{"compound": "C dangling bond (backed by three C) with added H near the interface of SiO2 on diamond(111)", "system": "0.9 Å into the diamond from interface 1", "method": "HISS", "remark": "one site in one model; shallow levels aren't counted; a lower structure may be missing", "stable charge across the gap of diamond [e]": 0.00}